Simulation summary

## CuSF (C2/m)
LDA results
theoretical E$_{gap}$: 0.00 eV

## CaNiBr6 (R-3)
HSE06 results
theoretical E$_{gap}$: 1.24 eV

## ZrSc$_{2}$Cd (P4/mmm), biaxially strained by +2.25% in the (001) plane
HSE06 results
theoretical E$_{gap}$: 0.00 eV

## AgAuS (Ima2), P1 order with 50% unlike pairs
HSE06+D3 results
theoretical E$_{gap}$: 1.00 eV

## Sn$_{2}$Cu$_{3}$Pd$_{4}$ (C2/m)
HISS results
theoretical E$_{gap}$: 0.00 eV

## zinc-blende InSb (F-43m), -0.8% biaxial strain in the (110) plane
PBEsol results
theoretical E$_{gap}$: 0.00 eV
measured: unstrained InSb (F-43m): band gap 0.17 eV (298 K)

## Ga$_{4}$PdCo$_{2}$Ir (R$\bar{3}$m)
PBEsol+DMFT results
theoretical E$_{gap}$: 0.00 eV

## RhCo3Ni2Ga6 (I4/mmm), +3% biaxial strain in the (110) plane
PBEsol+DMFT results
theoretical E$_{gap}$: 0.00 eV